We ran MACE-MPA-0 (machine-learned potential) on C4 Nb1 Ta1 V2 in Pmm2 and found that its formation energy is -0.5 eV/atom. When HfFeCoGa in F-43m is calculated with r2SCAN, the formation energy is -0.3 eV/atom. We ran HSE06 on Au1 Ni1 P2 Sr2 in P6̄m2 and found that its formation energy is -0.9 eV/atom. When Zn6Se2TeS3 in P1 is calculated with PBEsol+D3(BJ) (remark: doubtful: it includes the strain energy of another functional's geometry), the formation energy is -0.6 eV/atom. When Ag1 Mo1 Ru2 in P4/mmm is calculated with MACE-MPA-0 (machine-learned potential), the formation energy is 0.3 eV/atom. We ran mBEEF on Al1 Au1 S2 in P6₃/mmc and found that its formation energy is -0.8 eV/atom. We ran HSE06 on WO3 in P4/nmm and found that its formation energy is -2.1 eV/atom. As measured, WO3 (P21/c) has a formation enthalpy of -838.6 kJ/mol (298 K). When ZnCdSn2P2As2 in C2 is calculated with rev-vdW-DF2 (remark: doubtful: it includes the strain energy of another functional's geometry), the formation energy is -0.1 eV/atom. When Se5 Sn1 Zn4 in I4̄ is calculated with r2SCAN, the formation energy is -0.7 eV/atom. When Ge1 Si3 V4 in R3 is calculated with LDA (remark: doubtful: it includes the strain energy of another functional's geometry), the formation energy is -0.4 eV/atom. We ran AM05 on MgZn5Se6 in P3m1 (remark: doubtful: it includes the strain energy of another functional's geometry) and found that its formation energy is -0.7 eV/atom. When Al7 As3 P4 in R3m is calculated with PET-OMAD-S (machine-learned potential), the formation energy is -0.5 eV/atom. When As1 F6 Fe1 in R3̄ is calculated with PBEsol (remark: not the ground state), the formation energy is -2.0 eV/atom. We ran MS-B86bl on IrAgSn4 in P4/mmm and found that its formation energy is -0.2 eV/atom. When Hg2 Pb2 S3 Se1 in R3̄m is calculated with PBEsol, the formation energy is -0.3 eV/atom. We ran rSCAN on C4 Ge3 Si1 in Pm (remark: doubtful: it includes the strain energy of another functional's geometry) and found that its formation energy is 0.9 eV/atom. We ran r2SCAN+D3(BJ)-ATM on As1 B1 In3 Sb3 in Pm and found that its formation energy is 0.1 eV/atom. When Ag2 Cu1 P1 S4 in I4̄ is calculated with HSE06 (remark: doubtful: it includes the strain energy of another functional's geometry), the formation energy is -0.3 eV/atom. When Cu1 Ga2 Pd4 Y1 in P4/mmm is calculated with PET-OMAD-S (machine-learned potential), the formation energy is -0.6 eV/atom. When Mg2CdSnS4 in R3m is calculated with r2SCAN, the formation energy is -1.1 eV/atom. When Al1 Bi1 Cu2 O1 Se3 in P1 is calculated with LDA, the formation energy is -0.6 eV/atom. When Al3 Ge2 Pd1 Sr3 in P6̄2m is calculated with r2SCAN, the formation energy is -0.6 eV/atom. When LaAgOS (lanthanum silver oxysulfide) in Cmme is calculated with LDA, the formation energy is -2.2 eV/atom. When Ge2SSe3 in P-3m1 is calculated with SOGGA11 (remark: doubtful: it includes the strain energy of another functional's geometry), the formation energy is -0.1 eV/atom. We ran SCAN on La2RuCu3 in R-3m and found that its formation energy is -0.2 eV/atom. When Au1 S2 Sc1 in R3̄m is calculated with r2SCAN, the formation energy is -1.4 eV/atom. When Ru2 Ta1 Ti1 in Fm3̄m is calculated with PET-OMAD-S (machine-learned potential), the formation energy is -0.5 eV/atom. We ran RPA@PBEsol on Al1 Co1 Mn1 Ru1 in F4̄3m (remark: doubtful: it includes the strain energy of another functional's geometry) and found that its formation energy is -0.3 eV/atom. When Ba1 F6 Fe1 Zn1 in P312 is calculated with rMS-RPBEl (remark: doubtful: the run may have ended in a false, metastable or unconverged electronic or spin state), the formation energy is -2.6 eV/atom. When Ca3 S2 Te1 in P3̄m1 is calculated with r2SCAN, the formation energy is -2.2 eV/atom. We ran PET-OMat-S (machine-learned potential) on Pb1 S2 Sr1 in P4/mmm and found that its formation energy is -1.4 eV/atom. We ran rSCAN on Cu1 Mg1 Pt1 Sc1 in F4̄3m (remark: doubtful: it includes the strain energy of another functional's geometry) and found that its formation energy is -0.7 eV/atom.